Q: What does DD-RSH-CAM give for erbium at the hafnium position in HfO4Zr [P-1, No. 2] (ordered alloy)?
A: The distance from the Er atom to its nearest neighbour, O (charge +1) is 2.17 Å, the displacement of the Er atom from the lattice site (charge +1) is 0.18 Å, the distance from the Er atom to its nearest neighbour, O (charge -1) is 2.18 Å and the displacement of the Er atom from the lattice site (charge -1) is 0.04 Å.

Q: What does r²SCAN-D4//ωB97X-D3(BJ) give for the post-reactive complex for HfF4 + Al(CH3)2Cl → HfClF3 + Al(CH3)2F (ligand exchange, gas phase) (in the singlet electronic state) (remark: not checked against measurements)?
A: The enthalpy at 298 K relative to the separated reactants is -149.2 kJ/mol.

Task: estimate the RPBE on r²SCAN geometries result for Hf on Ir's site in Ir [Fm-3m] (remark: not checked against measurements).
Answer: solution energy (against bulk Hf) -2.42 eV

Task: estimate the PBEsol result for a TiO2/GeO2 superlattice (rutile phase, (100) stacking) (period: 1 + 3 cation planes, stress: zero, space group: P2/m) (remark: not checked against measurements).
Answer: calculated band gap 1.33 eV

Q: What does HSE06 give for the fluorine-fluorine pair (F_O–F_i) in bixbyite In2O3 [Ia-3, No. 206] (charge +1, spin 1/2, about C1 symmetry, nucleus: In with 6 O at 2.09 to 2.22 Å, 2.09 Å from the atom with the most spin)?
A: The quadrupole coupling eQVzz/h of ¹¹⁵In is 198 MHz, the field-gradient asymmetry η is 0.80, the net spin on the atom (in its Voronoi cell) is -0.008 electrons, the net s spin on the atom (in its PAW sphere) is -0.011 electrons, the net p spin on the atom (in its PAW sphere) is -0.010 electrons and the net d spin on the atom (in its PAW sphere) is 0.008 electrons.

Task: estimate the HSE06 ΔSCF on r²SCAN geometries result for an O atom (neighbours Ga at 1.95 Å (which has 5 O), In at 2.05 Å (5 O), In at 2.15 Å (6 O), In at 2.35 Å (4 O); 2.9 Å from the defect) at an O vacancy (charge 0; the missing O was bonded to 3 In and 1 Zn; nearest metals Zn at 1.6 Å, In at 1.9 Å, In at 2.5 Å, In at 2.9 Å and In at 3.1 Å) in amorphous phase of In-Ga-Zn-O with 3:1:2 cation stoichiometry (remark: not checked against measurements; a learned potential made the glass; it may ionize in a larger cell).
Answer: core-level O 1s binding-energy shift (relative to its element's mean in the defect-free film) -0.04 eV

Task: estimate the HSE06 result for Ti on Si's site in beta-Si3N4 [P63/m] (charge -1, spin 1/2, about Cs symmetry, nucleus: N with 2 Si at 1.67 Å and 1 Ti at 1.94 Å, 1.94 Å from the atom with the most spin).
Answer: isotropic ¹⁴N hyperfine coupling a -4.56 MHz, axial ¹⁴N hyperfine coupling b (A∥ = a + 2b) -0.70 MHz, quadrupole coupling eQVzz/h of ¹⁴N 1.31 MHz, field-gradient asymmetry η 0.12, net spin on the atom (in its Voronoi cell) 0.012 electrons and net s spin on the atom (in its PAW sphere) -0.002 electrons

Task: estimate the rev-vdW-DF2//r²SCAN+rVV10 result for the reaction O-[C3H9Si]* + MoOF4 → O-MoOF3* + [C3H9Si]F at a full inhibitor layer of (dimethylamino)trimethylsilane (bound by SiMe3(NMe2) + H* → SiC3H9* + C2H7N; 2.7 per nm²), less one molecule per cell, on amorphous Al2O3 with 7.2 OH per nm² (1.11 nm² cell) (remark: not checked against measurements; an unconfirmed saddle; one patch of a glass that a learned potential made; the slab has a lower form).
Answer: transition-state energy (relative to the separated reactants) -0.27 eV and activation barrier (from the adsorbed state) 0.95 eV

Q: What does HSE06 on r²SCAN geometries give for an O atom (bonded to 3 In; 2.81 Å from the defect) at interstitial H (charge +1; as a hydroxyl; nearest metals Zn at 2.6 Å, In at 2.7 Å, Zn at 2.8 Å, In at 2.9 Å and In at 3.2 Å) in a-In-Zn-O (cation ratio In:Zn = 5:1) (remark: such values missed their lab check; a learned potential made the glass)?
A: The quadrupole coupling C_Q of ¹⁷O is 5.09 MHz.

Task: estimate the CCSD(T)//ωB97X-D3(BJ) result for gaseous RhCl(CO) (name: carbonylchlororhodium) (remark: not checked against measurements).
Answer: anion vertical detachment energy 3.07 eV

Q: What does rev-vdW-DF2 on r²SCAN+rVV10 geometries give for the reaction Sr-O + H2O → Sr-OH + H-O of one molecule with one Sr-O bond in a-SrTiO3 (one representative site: d(Sr–O) = 2.65 Å, attacked Sr neighbors 7 O, leaving O neighbors 1 Ti + 3 Sr, ∠Sr–O–X = 101°, 116°, 125° from this bond) (remark: barely checked against measurements; a learned potential made the glass; other bonds change too; probably about 0.2 eV too low, to judge by coupled cluster on molecules; the search is unsure in glasses with a metal; next to no barrier is left with zero-point energy; a higher saddle may lie on the way)?
A: The activation barrier (from the molecule's lowest state beside the bond) is 0.02 eV.

Task: estimate the r²SCAN+rVV10 result for a free-standing (111) film of 8 cation layers cut from polar orthorhombic (Pca21) HfO2 (polar axis c, with 4 H2O taken up on each face per 45 Å² cell) (remark: not checked against measurements).
Answer: mean cation Bader charge in cation layer 1 (counted from the polarization's positive face) 2.66 e, mean cation Bader charge in cation layer 2 (counted from the polarization's positive face) 2.66 e, mean cation Bader charge in cation layer 3 (counted from the polarization's positive face) 2.66 e, mean cation Bader charge in cation layer 4 (counted from the polarization's positive face) 2.66 e, mean cation Bader charge in cation layer 5 (counted from the polarization's positive face) 2.66 e and mean cation Bader charge in cation layer 6 (counted from the polarization's positive face) 2.66 e